Calculated properties

La_Hf in m-HfO₂ (charge +1, spin 1, about C1 symmetry, nucleus: La with 7 O at 2.31 to 2.42 Å, part of the defect, 2.34 Å from the atom with the most spin) was studied in HSE06 hybrid DFT (remark: a lower, rearranged state exists; the isotropic part lacks core polarization), where its principal ¹³⁹La hyperfine value (smallest in size) equals 59.6 MHz, its principal ¹³⁹La hyperfine value (middle in size) equals 98.2 MHz and its principal ¹³⁹La hyperfine value (largest in size) equals 124 MHz. La_Zr in monoclinic ZrO₂ (space group P2₁/c) (charge +2, spin 3/2, about C1 symmetry, nucleus: La with 7 O at 2.35 to 2.42 Å, part of the defect, 4.33 Å from the atom with the most spin) was studied in HSE06 hybrid DFT (remark: a lower, rearranged state exists; the isotropic part lacks core polarization), where its principal ¹³⁹La hyperfine value (smallest in size) equals 45.7 MHz, its principal ¹³⁹La hyperfine value (middle in size) equals 64.4 MHz and its principal ¹³⁹La hyperfine value (largest in size) equals 82.8 MHz.